Computed values

HSEsol gives orthorhombic SnAgYTe3 (space group Imm2) a net magnetic moment μ of 0.00 μ_B/atom.
r2SCAN meta-GGA gives half-Heusler BiPdY a net magnetic moment μ of 0.00 μ_B/atom.
Boltzmann transport in two models of scattering (r²SCAN's bands fitted to HSE06's, with spin-orbit coupling) predicts that trigonal Mg2ScLaLi2Sb4 (space group P-3m1) (temperature: 300, bands: hse06, doping: 20) has a dual-sign Seebeck coefficient at 300 K of 0.0 μV K⁻¹.
HSE06 hybrid DFT predicts that cubic K3SbSe3 (space group P213) has a theoretical minimum vertical gap between the valence and conduction bands of 3.14 eV.